crystal	space group	functional	imaginary part of the dielectric constant due to interband transitions at 3 eV	imaginary part of the dielectric constant due to interband transitions at 5 eV
tetragonal BaGa2Sn2	I4/mmm	r²SCAN	15	5.0
tetragonal EuIr4B4	P42/n	r²SCAN	14	9.2